First-principles data

[rev-vdW-DF2] OC(O)CC(O)CF2O* → OC(O)CC(O)CFO* + F* on Cu(111): r(C···F) of the scissile bond in the transition structure = 1.60 Å, ν_imag of the transition state (magnitude, slab frozen) = 59 1/cm, net adsorbate charge at the transition state from Bader analysis = -2.11 e, ZPE correction to the forward barrier = -0.03 eV
[rev-vdW-DF2] CF3C(O)CC(CF3)O* → CF2C(O)CC(CF3)O* + F* on Ir(211): r(C···F) of the scissile bond in the transition structure = 1.89 Å, ν_imag of the transition state (magnitude, slab frozen) = 358 1/cm, net adsorbate charge at the transition state from Bader analysis = -1.11 e, ZPE correction to the forward barrier = -0.06 eV